DFT results

When the gas-phase dissociative electron attachment e⁻ + HfCl2(NMe2) → HfCl(NMe2)⁻ + Cl is calculated with ωB97M-V//ωB97X-D3(BJ) (remark: not checked against measurements), the thermochemical threshold energy at 0 K is 4.61 eV.